Calculated properties

A defect pair of F replacing C and a vacant C site in 4H-SiC (C_k–C_k site pair, M(q = +2) = 1 μ_B, M(q = +1) = 0 μ_B, with the q = +1 state metastable) was studied in DD-r2SCAN (remark: such values missed their lab check), where its photoluminescence linewidth at 0 K for recombination of a conduction-band electron with the defect in charge state +2 equals 0.42 eV and its spectral width of the emission at T = 0 K (h⁺ capture, initial q = +1) equals 0.39 eV.